We ran rSCAN on Bi substituting for Ge in a sheet of Ge2AlTaO6 (1 in 6) (remark: doubtful) and found that its E<sub>vac</sub> − E<sub>CBM</sub> is 3.00 eV.

When an isolated sheet of rhombohedral Sb<sub>2</sub>STe<sub>2</sub> [R-3m] (1L) is calculated with HISS, the E<sub>vac</sub> − E<sub>CBM</sub> is 4.07 eV.